DFT results

compound	symmetry	functional	result
VPd5Pt6	Immm, No. 71	r²SCAN+SOC	anisotropy constant K 0.81 MJ/m³; anisotropy energy E_ani 0.91 meV per magnetic atom
WMnNi6	P4/mmm, No. 123	r²SCAN+SOC	anisotropy constant K -0.67 MJ/m³; anisotropy energy E_ani -0.38 meV per magnetic atom
Fe2CoRh	P4/mmm, No. 123	r²SCAN+SOC	anisotropy constant K 0.024 MJ/m³; anisotropy energy E_ani 0.0025 meV per magnetic atom
MnPt6In	P4/mmm, No. 123	r²SCAN+SOC	anisotropy constant K 0.57 MJ/m³; anisotropy energy E_ani 0.44 meV per magnetic atom; magnetocrystalline anisotropy field μ₀H_A 3.2 T; dimensionless magnetic hardness (κ) 1.89; theoretical limit of the magnetic energy product (BH)_max 39 kJ/m³